1. a-SiO<sub>2</sub> with 4.1 F/nm², HfCl4 adsorbed, 1.45 nm² cell, gas at 10 Pa: transition-state theory on r2SCAN+rVV10 (remark: not checked against measurements; one patch of a glass that a learned potential made; the slab has a lower form) common logarithm of the fraction of sites occupied by the intact molecule at equilibrium at 250 °C, disregarding reactions -7.4
2. a-Si<sub>3</sub>N<sub>4</sub> with 4.3 NH<sub>2</sub>/nm² and 4.3 NH/nm², (cyclopentadienyl)tris(dimethylamido)hafnium adsorbed on a full inhibitor layer of benzenethiol (bound by PhSH + NH2* → C6H5S* + NH3; 3.4 per nm²), 1.16 nm² cell, gas at 10 Pa: transition-state theory on r2SCAN+rVV10 (remark: not checked against measurements; one patch of a glass that a learned potential made; the slab has a lower form; with estimated vibrations) common logarithm of the fraction of sites occupied by the intact molecule at equilibrium at 250 °C, disregarding reactions -9.1
3. Si(100)-(2×1) with two Cl per dimer, one on each dimer atom, PCl3 adsorbed, 1.18 nm² cell, gas at 10 Pa: transition-state theory on optB88-vdW//r2SCAN+rVV10 (remark: not checked against measurements) common logarithm of the fraction of sites occupied by the intact molecule at equilibrium at 250 °C, disregarding reactions -8.8
4. bare Co(0001), MoO2Cl2 adsorbed on a full inhibitor layer of butanethiol (bound by BuSH → C4H9S* + ½ H2; 6.1 per nm²), less one molecule per cell,, 1.47 nm² cell, gas at 10 Pa: transition-state theory on optB88-vdW//r2SCAN+rVV10 (remark: not checked against measurements; with estimated vibrations) common logarithm of the fraction of sites occupied by the intact molecule at equilibrium at 400 °C, disregarding reactions -0.4
5. clean Cu(111), HfI4 adsorbed on a full inhibitor layer of 3-hexyne (bound by hexyne → C6H9* + ½ H2; 2.7 per nm²), 1.48 nm² cell, gas at 10 Pa: transition-state theory on optB88-vdW//r2SCAN+rVV10 (remark: not checked against measurements; the inhibitors move aside, over an unknown barrier; with estimated vibrations) common logarithm of the fraction of sites occupied by the intact molecule at equilibrium at 250 °C, disregarding reactions -2.4
6. amorphous Al<sub>2</sub>O<sub>3</sub> with 7.2×10¹⁴ OH/cm², HfCl4 adsorbed on a full inhibitor layer of (dimethylamino)trimethylsilane (bound by SiMe3(NMe2) + H* → SiC3H9* + C2H7N; 2.7 per nm²), less one molecule per cell,, 1.11 nm² cell, gas at 10 Pa: transition-state theory on optB88-vdW//r2SCAN+rVV10 (remark: not checked against measurements; one patch of a glass that a learned potential made; the slab has a lower form; with estimated vibrations) common logarithm of the fraction of sites occupied by the intact molecule at equilibrium at 250 °C, disregarding reactions 0.0
7. clean Ru(0001), dicarbonyl(cyclopentadienyl)(ethyl)ruthenium adsorbed on a full inhibitor layer of aniline (bound by aniline → C6H6N* + ½ H2; 1.9 per nm²), less one molecule per cell,, 1.57 nm² cell, gas at 10 Pa: transition-state theory on r2SCAN+rVV10 (remark: not checked against measurements; with estimated vibrations) common logarithm of the fraction of sites occupied by the intact molecule at equilibrium at 250 °C, disregarding reactions 0.0
8. amorphous TiO2 with 4.1 OH per nm², MoCl5 adsorbed on a full inhibitor layer of acetic acid (bound by AcOH + OH* → C2H3O2* + H2O; 4.1 per nm²), less one molecule per cell,, 1.46 nm² cell, gas at 10 Pa: transition-state theory on rev-vdW-DF2//r2SCAN+rVV10 (remark: not checked against measurements; one patch of a glass that a learned potential made; with estimated vibrations) common logarithm of the fraction of sites occupied by the intact molecule at equilibrium at 400 °C, disregarding reactions -7.4
9. amorphous HfO<sub>2</sub> with 6.7×10¹⁴ OH/cm², HfCl4 adsorbed on a full inhibitor layer of (dimethylamino)trimethylsilane (bound by SiMe3(NMe2) + H* → SiC3H9* + C2H7N; 2.5 per nm²), 1.19 nm² cell, gas at 10 Pa: transition-state theory on rev-vdW-DF2//r2SCAN+rVV10 (remark: not checked against measurements; one patch of a glass that a learned potential made; with estimated vibrations) common logarithm of the fraction of sites occupied by the intact molecule at equilibrium at 250 °C, disregarding reactions -7.2
10. pristine (100) surface of TiN, (benzene)(1,3-cyclohexadiene)ruthenium adsorbed on a full inhibitor layer of bis(dimethylamino)dimethylsilane (bound by SiMe2(NMe2)2 → SiC4H12N* + C2H6N*; 1.1 per nm²), less one molecule per cell,, 1.78 nm² cell, gas at 10 Pa: transition-state theory on optB88-vdW//r2SCAN+rVV10 (remark: not checked against measurements; with estimated vibrations) common logarithm of the fraction of sites occupied by the intact molecule at equilibrium at 250 °C, disregarding reactions -4.8
11. clean W(110), bis(ethylbenzene)molybdenum adsorbed, 1.13 nm² cell, gas at 10 Pa: transition-state theory on r2SCAN+rVV10 (remark: a lower, reacted state exists; a structure isn't fully relaxed; crowded by its periodic images; the adsorbed molecule has a nearly broken bond) common logarithm of the fraction of sites occupied by the intact molecule at equilibrium at 250 °C, disregarding reactions 0.0
12. AlN(0001) slab in which three of every four top aluminum atoms carry NH<sub>2</sub> and the fourth carries NH<sub>3</sub>, tricarbonyl(1,3-cyclohexadiene)ruthenium adsorbed, 1.00 nm² cell, gas at 10 Pa: transition-state theory on ωB97M-V//r2SCAN+rVV10 (remark: not checked against measurements; the polar slab has an unscreened field) common logarithm of the fraction of sites occupied by the intact molecule at equilibrium at 250 °C, disregarding reactions -8.0
13. clean Mo(110), Mo(CO)6 adsorbed on a full inhibitor layer of isopropanol (bound by iPrOH → C3H7O* + ½ H2; 3.9 per nm²), less one molecule per cell,, 1.54 nm² cell, gas at 10 Pa: transition-state theory on optB88-vdW//r2SCAN+rVV10 (remark: not checked against measurements; with estimated vibrations) common logarithm of the fraction of sites occupied by the intact molecule at equilibrium at 250 °C, disregarding reactions -9.4
14. hydroxylated wurtzite ZnO(0001), with 5.6 bridging OH per nm², aniline adsorbed, 1.08 nm² cell, gas at 10 Pa: transition-state theory on rev-vdW-DF2//r2SCAN+rVV10 (remark: not checked against measurements; includes a rearrangement of the surface; the polar slab has an unscreened field) common logarithm of the fraction of sites occupied by the intact molecule at equilibrium at 250 °C, disregarding reactions -2.1
15. amorphous MoO3 with 4.1 OH per nm² (a model of molybdenum's native oxide), tricarbonyl(trimethylenemethane)ruthenium adsorbed on a full inhibitor layer of 3-hexyne (bound by hexyne + H* → C6H11*; 2.7 per nm²), less one molecule per cell,, 1.46 nm² cell, gas at 10 Pa: transition-state theory on rev-vdW-DF2//r2SCAN+rVV10 (remark: not checked against measurements; one patch of a glass that a learned potential made; with estimated vibrations) common logarithm of the fraction of sites occupied by the intact molecule at equilibrium at 250 °C, disregarding reactions -7.6
16. Cu native-oxide surrogate, Cu<sub>2</sub>O(100) with 5.6 bridging OH per square nanometer, H2O adsorbed on a full inhibitor layer of 3-hexyne (bound by hexyne + H* → C6H11*; 2.8 per nm²), 1.43 nm² cell, gas at 10 Pa: transition-state theory on optB88-vdW//r2SCAN+rVV10 (remark: r2SCAN+rVV10 missed its lab check on layers' densities and losses) common logarithm of the fraction of sites occupied by the intact molecule at equilibrium at 250 °C, disregarding reactions -7.1